La2Rh4PtSn3 (P-4m2) / r2SCAN / number of 5d electrons per platinum atom in filled states: 9.0 / occupied Pt 5d band center relative to the Fermi level: -3.03 eV / number of 5s electrons per tin atom in filled states: 1.3 / occupied Sn 5s band center relative to the Fermi level: -7.96 eV / number of 5p electrons per tin atom in filled states: 2.6 / occupied Sn 5p band center relative to the Fermi level: -3.14 eV
HfCu4In (F-43m) / r2SCAN / unscreened Drude ħω_p: 3.92 eV / lowest bulk plasmon energy: 13.29 eV / localized surface plasmon resonance quality factor −ε_1/ε_2 at 633 nm: 0.43 / solar absorptivity of the opaque material: 35 % / VLT (10 nm film): 16 % / mean ε2 over 800–2500 nm (interband only, no Drude term): 33
Cs2MoBr2F4 (I4/mmm) / r²SCAN+U+rVV10 shifted to the HSE06 gap / refractive index in the long-wavelength limit: 1.74 / ε_∞: 3.04 / refractive index at 589 nm: 1.78 / birefringence in the long-wavelength limit: 0.164 / optical birefringence at 589 nm: 0.200 / threshold energy for direct absorption of 1 per micrometer: 4.20 eV
NbPd4Al5 (P4/mmm) / r2SCAN / real relative permittivity (n² − k²) at 633 nm: -8.0 / imaginary part of the dielectric constant at a wavelength of 633 nm: 13
Y6Mg23Zn (Fm-3m) / r2SCAN / Zn-site V_zz: 0.00 ×10²¹ V/m²
Bi2AlTe2BrCl4 (C2/c) / r²SCAN+rVV10 / NN Al–Cl separation: 2.14 angstrom / NN Bi–Te separation: 2.97 angstrom / NN Bi–Br separation: 3.21 angstrom
K2MnRh2S6 (C2/m) / r2SCAN / net spin moment: 0.00 Bohr magnetons per atom
Sr3Gd4O9 (R3) / r2SCAN / m_e*: 0.66 m0
GdPdPtIn (P63mc) / r2SCAN / magnetic moment at the Gd site: 7.08 Bohr magnetons
Y4GaGeN (Cmcm) / r2SCAN / electronic density of states at the Fermi level N(E_F): 0.12 per eV per atom
La4Zr3O12 (P1) / HSE06 / computed direct band gap: 5.54 eV / computed band gap with SOC: 5.46 eV
Yb4Os6O19 (I23) / r2SCAN / Yb 5d partial density of states at the Fermi level per eV per Yb atom: 0.051 / Yb 4f partial density of states at the Fermi level per eV per Yb atom: 4.50 / Os 5d partial density of states at the Fermi level per eV per Os atom: 0.48 / O 2p partial density of states at the Fermi level per eV per O atom: 0.15